Calculated properties

The recoil ejection of F from the surface of dimerized Si(100) (2×1) carrying 3.4 F atoms/nm² on former H sites of an adlayer of one H per dimer atom (kick along the outward normal to the F atom, which has 1 F-Si bond to the surface and is outermost, 1.18 nm² cell at 0 K) was studied in r2SCAN molecular dynamics (remark: this method missed its lab check on differences between elements' cohesive energies), where its threshold recoil energy equals 6.71 eV and its ratio of the threshold recoil energy to the frozen-atom removal energy equals 1.16.